[DFT-PBEsol] OH-terminated α-cristobalite SiO2(101) with 4.9 single Si-OH groups per nm², band of the Si-O stretch of O bonded to Mo and Si (mixed with the Mo-O stretch of O bonded to Mo and Si; one mode per cell) at the reacting site after the step O-MoCl4* + H2S → O-MoCl3(SH)* + HCl (earlier: MoCl5 binds at O-H and loses Cl as HCl), lateral cell size 1.6 nm² (remark: such values missed their lab check in r2SCAN+rVV10; the product may have lower forms): harmonic normal-mode frequency = 949 cm^-1